First-principles data

Experimentally, CeCu2Si2 (I4/mmm) has an ordered moment of 0.1 μB (ThCr2Si2 type, for Ce, incommensurate spin-density-wave order, neutron diffraction). When CeCu2Si2 (I4/mmm, no. 139) is calculated with HSEsol, the spin moment at the Ce site is 0.96 μB.